Simulation summary

Compound	Space group	System	Theory	Remark	Calculated band gap [eV]	experimental value
SiGe	Cm	-3% biaxial strain in the (010) plane, other dimensions held	GFN1-xTB (tight binding)	-	0.00	Si0.5Ge0.5 (alloy, amorphous): optical gap = 1.45 eV (film, hydrogenated a-Si,Ge:H, about 50 at.% Ge, glow discharge, Tauc plot)
tetragonal RuNi	P4/mmm, No. 123	uniaxially strained by +3% along [100]	BLYP	-	0.00	-
rhombohedral AgGaSTe	R3m, No. 160	-	DFT (PBE)	-	0.00	-
monoclinic W4MoC5	Cm, No. 8	uniaxially strained by -2% along [010]	DFT (r2SCAN)	-	0.00	-
TiSnS4	-	sheet	hybrid DFT (HSE06)	doubtful: the step to a band edge, which was taken from another method's bands, may not hold here	0.78	-
NbW2MoSe8	Pmm2	-2.4% uniaxial strain along [001]	PBE+D3(BJ)	-	0.00	-
orthorhombic TaNbAsP	Imm2, No. 44	+1.5% equibiaxial strain in (001)	r2SCAN+rVV10	-	0.00	-
monoclinic ZrMoN2	C2/m, No. 12	-	DFT (r2SCAN)	-	0.00	-
rhombohedral Al2PAs	R3m, No. 160	+4.5% (0001) biaxial strain, out-of-plane dimension fixed	GW (G₀W₀@PBE)	-	2.05	-
GeSnSSe3	-	2D form, cell parameters taken from TiSnSSe3	hybrid DFT (HSE06)	-	0.71	-
tetragonal NaAg2PS4	I-42m, No. 121	uniaxially strained by -3.6% along [001]	DFT-LDA	-	1.45	-
rhombohedral Zn2SnSiO6	R3, No. 146	-	HSE06@PBE	-	4.19	-